Q: What does r2SCAN+rVV10 give for a surface P atom (bonded to H and 3 In; 0.4 Å below the adsorbate-free surface's top heavy atom) beside the adsorbed product of the step H2S → SH* + H* (H2S dissociates at a bond to H) on clean (110)-oriented InP surface (areal coverage of 0.68 per square nanometer) (remark: the product may have lower forms)?
A: The P-H bond distance is 1.42 angstrom, the smallest bond length d(P–In) is 2.53 angstrom and the largest bond length d(P–In) is 2.65 angstrom.